Formula; Space group; Theory; Result
IrZnSbO6; P4_2nm; DFT (r2SCAN); "298 K rms displacement ⟨u_c²⟩^(1/2) of zinc atoms 0.060 Å; r.m.s. amplitude of thermal vibration of Zn transverse to the c-axis at T = 298 K 0.076 Å; 298 K rms displacement ⟨u_c²⟩^(1/2) of iridium atoms 0.044 Å; r.m.s. amplitude of thermal vibration of Ir transverse to the c-axis at T = 298 K 0.049 Å; 298 K rms displacement ⟨u_c²⟩^(1/2) of antimony atoms 0.048 Å; r.m.s. amplitude of thermal vibration of Sb transverse to the c-axis at T = 298 K 0.054 Å"
Sr6ScGaB6O18; R-3; DFT (r2SCAN); "298 K rms displacement ⟨u_c²⟩^(1/2) of strontium atoms 0.080 Å; r.m.s. amplitude of thermal vibration of Sr transverse to the c-axis at T = 298 K 0.081 Å; 298 K rms displacement ⟨u_c²⟩^(1/2) of scandium atoms 0.065 Å; r.m.s. amplitude of thermal vibration of Sc transverse to the c-axis at T = 298 K 0.070 Å; 298 K rms displacement ⟨u_c²⟩^(1/2) of gallium atoms 0.064 Å; r.m.s. amplitude of thermal vibration of Ga transverse to the c-axis at T = 298 K 0.068 Å"
RuSbO4; I4_1md; DFT (r2SCAN); "298 K rms displacement ⟨u_c²⟩^(1/2) of ruthenium atoms 0.045 Å; r.m.s. amplitude of thermal vibration of Ru transverse to the c-axis at T = 298 K 0.051 Å; 298 K rms displacement ⟨u_c²⟩^(1/2) of antimony atoms 0.046 Å; r.m.s. amplitude of thermal vibration of Sb transverse to the c-axis at T = 298 K 0.053 Å; 298 K rms displacement ⟨u_c²⟩^(1/2) of oxygen atoms 0.061 Å; r.m.s. amplitude of thermal vibration of O transverse to the c-axis at T = 298 K 0.077 Å"
CoLaSeO6; P312; r2SCAN+U; "298 K rms displacement ⟨u_c²⟩^(1/2) of lanthanum atoms 0.062 Å; r.m.s. amplitude of thermal vibration of La transverse to the c-axis at T = 298 K 0.082 Å; 298 K rms displacement ⟨u_c²⟩^(1/2) of cobalt atoms 0.067 Å; r.m.s. amplitude of thermal vibration of Co transverse to the c-axis at T = 298 K 0.056 Å; 298 K rms displacement ⟨u_c²⟩^(1/2) of selenium atoms 0.063 Å; r.m.s. amplitude of thermal vibration of Se transverse to the c-axis at T = 298 K 0.056 Å"